First-principles data

r²SCAN+rVV10 run on K6BaI8 [Fm-3m] finished: minimum Ba–I interatomic distance = 3.43 Å, minimum K–I interatomic distance = 3.51 Å
DFT-r2SCAN run on CoRh3 [Imm2] finished: Bader volume averaged over Co sites = 10.4 Å3, Bader volume averaged over Rh sites = 14.2 Å3
DFT-r2SCAN run on SrVN2 [P2_1/c] finished: elastic constant C11 = 155 GPa, elastic constant C12 = 75.5 GPa, elastic constant C13 = 87.5 GPa, elastic constant C22 = 190 GPa, elastic constant C23 = 63.2 GPa, elastic constant C33 = 111 GPa
r²SCAN+rVV10 run on Rb2Hg2PdBr8 [C2/m] finished: average partial charge on rubidium by Bader partitioning = 0.85 e, average partial charge on mercury by Bader partitioning = 0.72 e, average partial charge on palladium by Bader partitioning = 0.45 e, average partial charge on bromine by Bader partitioning = -0.45 e
DFT-r2SCAN run on Gd2Al3Ge4 [Cmce] finished: ρλ along the worst axis = 53.9 ×10⁻¹⁶ Ω m², spin polarization of the current = 12 %
r²SCAN+rVV10 run on SbTeBr [P3m1] finished: energy separation between the two highest valence bands = 1.15 eV
r²SCAN+rVV10 run on CsBiSnI6 [P312] finished: energy above the ground-state hull = 58 meV atom⁻¹, cohesive energy = 2.49 eV atom⁻¹, density = 4.52 g/cm3, formation energy with SOC = -0.720 eV atom⁻¹
r²SCAN+rVV10 run on Ac2Ni2I [P-6m2] finished: L* = 72, CIELAB a* = 0.00, CIELAB b* (+ yellow, − blue) = 2, CIE 1976 a,b chroma = 2